PBEsol gives trigonal Si5C (P3m1) (-1.6% equibiaxial strain in (0001)) (remark: without LO-TO splitting) a maximum zone-center phonon frequency (no LO-TO splitting) of 713 cm-1. r2SCAN predicts that trigonal Al3N2P (P3m1) (shear strain of +4.5% between the [0001] and [11-20] directions) has a min. optical phonon freq. at Γ (imag. as negative) of 68.42 cm-1. N12 predicts that L10 NbIr (biaxially strained by +1.6% in the (110) plane, cell otherwise fixed) has an electronic density of states near the Fermi level (within about 0.2 eV) of 0.863 states/eV per atom, a ⟨vF⟩ of 5.870 10⁵ m/s, a total energy per atom referenced to zero strain of 12.90 meV atom⁻¹ and a mean biaxial stress (tension positive) of 8.858 GPa. PET-OMat-S (machine-learned potential) gives rhombohedral Ba2NiZn (R3m) (remark: without LO-TO splitting) a maximum zone-center phonon frequency (no LO-TO splitting) of 143 cm-1. GW (G0W0 from r²SCAN) gives MoCl3 (R-3c) (remark: not the ground state; doubtful: differences from other cells or methods may come from unequal k-meshes, smearings or other settings) a calculated energy band gap of 2.47 eV. LDA predicts that monoclinic BaAuO2 (C2/m) has a ΔHf of -1.78 eV atom⁻¹. PBEsol+DMFT gives cubic ZrRh3 (Pm-3m) (keeping the TiRh3 lattice) a long-time d-shell moment in the paramagnet (maximum over sites) of 0.038 μB, a max. instantaneous d moment of 1.239 μB and an effective mass enhancement of 1.098. PBEsol predicts that rhombohedral LaCo4Al3 (R-3m) has a ΔHf of -0.35 eV atom⁻¹. HSE06 predicts that Nb2Fe (P-3m1) (at 2.5 GPa) (remark: without LO-TO splitting) has a maximum zone-center phonon frequency (no LO-TO splitting) of 265 cm-1. r2SCAN predicts that trigonal MgCd2O3 (P-3m1) has a volume of 11.9 Å³ per atom. EAM (force field) gives monoclinic Ta5Pt (C2/m) (+1.5% equibiaxial strain in (100)) a min. optical phonon freq. at Γ (imag. as negative) of 67.50 cm-1. MACE-MPA-0 (machine-learned potential) predicts that trigonal Li4Se3S (P3m1) (shear strain of +1.8% between the [0001] and [11-20] directions) (remark: without LO-TO splitting) has a maximum zone-center phonon frequency (no LO-TO splitting) of 312 cm-1. r2SCAN predicts that cubic CaAg2La (Fm-3m) has an electronic density of states near the Fermi level (within about 0.2 eV) of 0.764 states/eV per atom, a ⟨vF⟩ of 4.394 10⁵ m/s, a directionally averaged bare plasma frequency of 4.431 eV and a ⟨ρλ⟩ (orientational average) of 12.89 10⁻¹⁶ Ω m². LDA predicts that monoclinic Ti2InN (C2/m) has a volume of 13.7 Å³ per atom. LDA gives trigonal BiTeF (P3m1) (ε = +1.6% along [11-20], all other strain components zero) (remark: doubtful: it relaxed to a cell whose proportions differ from the given one's by over 8%) a calculated energy band gap of 0.87 eV. r²SCAN+rVV10 gives CoNi2Cu3Zn3Al3 (Cmm2) an electronic density of states near the Fermi level (within about 0.4 eV) of 0.422 states/eV per atom and a mixing enthalpy with respect to P4mm NiCuZnAl and P4mm CoCuZnAl of 14.69 meV atom⁻¹. PBEsol gives orthorhombic K2PtS2 (Cmc2_1) a bulk elastic modulus of 38 GPa. PBEsol gives cubic Mg2YAg (F-43m) a bulk elastic modulus of 56 GPa. MACE-MPA-0+D3(BJ) (machine-learned potential) gives monoclinic Sc4O4IBr3 (Cm) a ΔHf of -2.97 eV atom⁻¹. LDA gives tetragonal AlPS4 (aluminum thiophosphate) (I-4) (+0.5% equibiaxial strain in (001)) a calculated minimum direct energy gap of 2.500 eV. PBEsol predicts that tetragonal MgAgP (P4/nmm) has a volume of 17.3 Å³ per atom. PBEsol+DMFT gives hexagonal Nb3In (P6_3/mmc) a calculated energy band gap of 0.00 eV. As measured, Nb3In (Pm-3n) has a band gap of 0 eV (a metal, no gap). PBEsol predicts that tetragonal Mg3HgO4 (P4/nmm) has a volume of 11.1 Å³ per atom. PBEsol predicts that orthorhombic CoB (cobalt monoboride) (Cmcm) has a vt (polycrystal) of 4.545 km/s and a ΘD (elastic) of 768.4 K. When CoB (Pnma) is measured, the Debye temperature is 696 K (calorimetric, low-temperature specific heat). PBEsol predicts that tetragonal Rh2PtGa (P4/mmm) (remark: without LO-TO splitting) has a maximum zone-center phonon frequency (no LO-TO splitting) of 225 cm-1. r2SCAN gives rhombohedral Mg2Cd2HgTe5 (R3m) (-2.4% equibiaxial strain in (0001)) (remark: without LO-TO splitting) a maximum zone-center phonon frequency (no LO-TO splitting) of 282 cm-1. HSE06 predicts that Cu2GeSiAs4 (I-42m) has a volume of 20.7 Å³ per atom. r2SCAN gives hexagonal Ti6HfAl (P-6m2) (+1% equibiaxial strain in (0001)) a unit-cell edge length a of 5.969 angstrom, a unit-cell parameter c of 4.653 angstrom, a mass density of 5.699 g/cc, an avg. NN distance rNN of 2.891 angstrom, a distance from aluminum to the closest atom in its first coordination shell of 2.883 angstrom and a maximum distance from Al to its first-shell neighbors of 2.984 angstrom. r2SCAN predicts that tetragonal LaOsSi3 (I4mm) (-3% equibiaxial strain in (001)) has an electronic density of states near the Fermi level (within about 0.2 eV) of 0.359 states/eV per atom, a total energy per atom referenced to zero strain of 24.06 meV atom⁻¹ and a mean biaxial stress (tension positive) of -7.379 GPa. HSE03 predicts that monoclinic Nb2CSTe (Cm) has a calculated energy band gap of 0.00 eV. HSE06 gives hexagonal ZrPd3Si2 (P6/mmm) a bulk elastic modulus of 171 GPa. DD-PBE0 predicts that monoclinic YNbO4 (yttrium niobate) (C2/m) has a calculated minimum direct energy gap of 6.206 eV. Experimentally, YNbO4 (C2/c) has an optical gap of 4.4 eV (luminescence excitation spectrum).